Ac2 O4 Tc1 (I4/mmm, #139)
functional: r2SCAN+rVV10
density: 8.98 g/cm³
energy above competing phases: 107 meV/atom
cohesive energy: 6.61 eV/atom

Fe1 Ge3 Mg3 Mn2 (Pmmn, #59)
functional: DFT (r2SCAN)
density: 4.98 g/cm³
energy above competing phases: 22 meV/atom
cohesive energy: 3.35 eV/atom
states at Fermi level: 0.29 per eV per atom

Ca1 Mn2 P2 (P-3m1, #164)
functional: DFT (r2SCAN)
density: 3.63 g/cm³
energy above competing phases: -143 meV/atom
cohesive energy: 4.05 eV/atom

C4 Fe1 Gd2 Mn1 (Pmc2_1, #26)
functional: DFT (r2SCAN)
density: 8.19 g/cm³
energy above competing phases: 305 meV/atom
cohesive energy: 5.78 eV/atom
states at Fermi level: 0.35 per eV per atom

SiH2Te (P21/c)
functional: r2SCAN+D4
density: 3.39 g/cm³
energy above competing phases: 15 meV/atom

rosiaite-type PbSb2O6
functional: DFT (PBE)
density: 6.60 g/cm³
energy above competing phases: -112 meV/atom
cohesive energy: 4.38 eV/atom

Al4 Cl16 Cs3 Rb1 (Pmn2_1, #31)
functional: DFT (r2SCAN)
density: 2.49 g/cm³
energy above competing phases: 0 meV/atom
cohesive energy: 3.66 eV/atom

Ga1 In1 Li2 Te4 (I-4, #82)
functional: r2SCAN+rVV10
density: 4.74 g/cm³
cohesive energy: 3.10 eV/atom

Al2 Cd2 Te5 (P1, #1)
functional: DFT (r2SCAN)
density: 5.09 g/cm³
cohesive energy: 2.86 eV/atom

beta-KSiH3 (Pnma, #62)
functional: DFT (r2SCAN)
density: 1.47 g/cm³
energy above competing phases: 42 meV/atom
cohesive energy: 2.69 eV/atom

EuCO3 (Pnma)
functional: DFT (r2SCAN)
density: 5.49 g/cm³
cohesive energy: 6.06 eV/atom

As1 Ge3 Rb1 S5 (P1, #1)
functional: r2SCAN+rVV10
density: 3.55 g/cm³
energy above competing phases: 27 meV/atom
cohesive energy: 3.70 eV/atom